Computed values

Task: estimate the r2SCAN+rVV10 result for Cs2HgCl2F2 [I4/mmm].
Answer: formation enthalpy -2.13 eV per atom

Q: What does the study of doping limits (r2SCAN, against HSE06's band edges) give for Al2CO [R-3m]?
A: The n-type pinning energy below the CBM is 0.93 eV and the p-type Fermi level limit above E_v is 0.50 eV.

Task: estimate the DFT (r2SCAN) result for Mn10Sn3Si3 [P-62m].
Answer: calculated band gap 0.00 eV

Task: estimate the r2SCAN+rVV10 result for Cs2MnTe2 [Ibam].
Answer: mass density 4.47 g/cm3, energy relative to competing phases -33 meV/atom and atomization energy per atom 3.12 eV per atom

Task: estimate the DFT (r2SCAN) result for Rb3YV2O8 [P-3m1].
Answer: mass density 3.90 g/cm3, energy relative to competing phases -32 meV/atom and atomization energy per atom 5.54 eV per atom

Q: What does DFT (r2SCAN) give for ThZn3Ga [I4mm]?
A: The mass density is 8.91 g/cm3, the energy relative to competing phases is -20 meV/atom, the atomization energy per atom is 3.08 eV per atom and the DOS at the Fermi level is 0.30 per eV per atom.

Q: What does DFT (r2SCAN) give for FeTh5Se4 [C2/m]?
A: The mean atomic volume is 26.3 Å3/atom.

Task: estimate the DFT (r2SCAN) result for Sr2HgIn3 [P3m1].
Answer: formation enthalpy -0.58 eV per atom

Q: What does DFT (r2SCAN) give for KMgCl3 [Pnma]?
A: The G is 18 GPa and the elastic modulus (E) is 45 GPa.

Q: What does DFT (r2SCAN) give for the (111) face of ZrFe4Al [F-43m]?
A: The hydrogen adsorption energy calculated with the r²SCAN functional is -0.90 eV, the sulfur adsorption energy calculated with the r²SCAN functional is -2.66 eV and the r2SCAN adsorption energy of H relative to that of S is 1.77 eV.

Task: estimate the G₀W₀@r2SCAN result for TaSb3O8 [Pc].
Answer: calculated E_g (G0W0) 4.07 eV

Task: estimate the r2SCAN+rVV10 result for CsBi2Br7 [P-1].
Answer: magnetic moment per atom 0.00 μ_B/atom

Task: estimate the r2SCAN+rVV10 result for Zn3SeS2 [Cc].
Answer: mass density 4.62 g/cm3, energy relative to competing phases 6 meV/atom and atomization energy per atom 3.24 eV per atom

Q: What does DFT (r2SCAN) give for Na2Sn4O9 [P-3c1]?
A: The mean atomic volume is 12.3 Å3/atom.

Task: estimate the G₀W₀@r2SCAN (with r2SCAN's spin-orbit coupling added) result for SrSn2O3 [Pcca].
Answer: minimum vertical band gap from one-shot GW with spin-orbit coupling 3.91 eV and lowest direct bandgap relative to the fundamental bandgap (one-shot GW with spin-orbit interaction) 0.17 eV

Task: estimate the r2SCAN+rVV10 result for La4N3F [Cmmm].
Answer: mass density 7.08 g/cm3, energy relative to competing phases 17 meV/atom, atomization energy per atom 6.02 eV per atom and DOS at the Fermi level 0.32 per eV per atom

Q: What does DFT (r2SCAN) give for Y3WO7 [C2221]?
A: The G is 58 GPa and the elastic modulus (E) is 156 GPa.

Task: estimate the r2SCAN+U+rVV10 result for Ca2Fe7O11 [C2/m].
Answer: mean atomic volume 10.6 Å3/atom

Task: estimate the HSEsol result for Pb7MgSn8Te16 [Cm].
Answer: formation enthalpy -0.39 eV per atom

Task: estimate the DFT (r2SCAN) result for Ti3Ni2Zn3 [P4/mmm].
Answer: mean atomic volume 14.1 Å3/atom

Q: What does DFT (r2SCAN) give for Ba2LuO4 [I4/mmm]?
A: The G is 47 GPa and the elastic modulus (E) is 122 GPa.

Task: estimate the DFT (r2SCAN) result for the (010) surface of Y15MnO16(O2)8 [Cm].
Answer: specific surface energy 1.19 J/m^2

Q: What does hybrid DFT (HSE06) give for Ag2HgGeSe3S [Cm]?
A: The calculated min. direct gap is 0.83 eV.

Q: What does r2SCAN+rVV10 give for Ba2Zn3Ga5 [P-4m2]?
A: The bulk modulus K is 56 GPa.